First-principles data

Task: estimate the HSE06 result for scandium oxide (Sc2O3) (space group C2/m) (on the lattice of Ga2O3) (remark: doubtful: a control may not isolate what it is meant to, or may not be quite as described).
Answer: computed smallest direct gap 4.783 eV
Measurements on unstrained Sc2O3 (Ia-3) find a band gap of 6.0 eV (approximate).

Task: estimate the r2SCAN result for GaAuZr (space group F-43m).
Answer: computed smallest direct gap 0.884 eV